Computed values

Within optB88-vdW, WMo3Te8 (space group Imm2) (-1.2% biaxial strain in the (001) plane) is found to have a hole mass (harmonic mean over directions) of 1.352 m_e. Within DFT (LDA), LiAuTe (space group Fddd) is found to have a hole mass (harmonic mean over directions) of 0.582 m_e. Within RPBE, lonsdaleite (carbon) (space group P6$_{3}$/mmc) ((0001)-plane biaxial strain: -0.8%) is found to have a hole mass (harmonic mean over directions) of 0.456 m_e, an energy relative to the unstrained cell of 2.957 meV/atom and a mean in-plane stress, positive in tension of -10.32 GPa. As measured, C (diamond, Fd-3m) has a hole mass of 1.1 m_e (single crystal, effective mass from Hall data, natural p-type, Hall measurements). Within WC, K$_{3}$ClI$_{2}$ (space group P-3m1) is found to have a hole mass (harmonic mean over directions) of 1.197 m_e. Within DFT-PBEsol, Sr$_{3}$HfTi$_{2}$O$_{9}$ (space group P4/mmm) (at 7.5 GPa) (remark: doubtful) is found to have a hole mass (harmonic mean over directions) of 1.196 m_e. Within DFT-PBE, Tl₂ZnSiS₄ (space group C2/m) (keeping the Tl₂ZnTiS₄ lattice) is found to have a hole mass (harmonic mean over directions) of 0.622 m_e. Within GFN1-xTB (tight binding), ordered W$_{0.75}$Mo$_{0.25}$Se$_{2}$ (space group P-6m2) ((0001)-plane biaxial strain: -1%) is found to have a hole mass (harmonic mean over directions) of 0.870 m_e, an energy relative to the unstrained cell of 2.237 meV/atom and a mean in-plane stress, positive in tension of -1.939 GPa. ordered Zr$_{0.5}$Ti$_{0.5}$S$_{2}$ (space group P4/nbm) was studied in DFT-PBE (remark: doubtful: the gap is so narrow that the bands may be inverted), where its hole mass (harmonic mean over directions) equals 1.224 m_e.